Computed values

- CH3* + OH* formation from CH3OH* on the (10-11) plane of ε-TaN with a terminating N layer: rev-vdW-DF2 (remark: not checked against measurements) ΔE of reaction with adsorbates at infinite separation -2.12 eV
- the reaction Mo(NH)F2* → Mo(HF)NF* on Mo/N-terminated β-Mo2N(001): r2SCAN+rVV10//rev-vdW-DF2 (remark: this method puts whole depositions too far uphill) ΔE of reaction with adsorbates at infinite separation 1.88 eV